First-principles data

Formula	Space group	Functional	Result
rhombohedral La<sub>3</sub>YZr<sub>4</sub>O<sub>14</sub>	R-3m, No. 166	DFT-r2SCAN	stiffness matrix element C<sub>11</sub> 285 GPa; stiffness matrix element C<sub>12</sub> 110 GPa; stiffness matrix element C<sub>13</sub> 111 GPa; stiffness matrix element C<sub>33</sub> 306 GPa; stiffness matrix element C<sub>44</sub> 92.2 GPa; stiffness matrix element C<sub>14</sub> 1.9 GPa
cubic NbCoIrZn	F-43m, No. 216	DFT-r2SCAN	L* 77; CIELAB a* (+ red, − green) 1; CIELAB yellow-blue coordinate b* -5; C* value in CIELAB color space 5